DFT results

Within r²SCAN+rVV10, tetragonal Sn3Bi (P4/mmm) is found to have a Bader partial charge averaged over Sn sites of 0.06 e and a Bader partial charge averaged over Bi sites of -0.17 e.
rhombohedral CsPt(PO4)2 (R-3) was studied in r²SCAN, where its Bader partial charge averaged over Cs sites equals 0.92 e, its Bader partial charge averaged over Pt sites equals 1.98 e, its Bader partial charge averaged over P sites equals 3.86 e and its Bader partial charge averaged over O sites equals -1.33 e.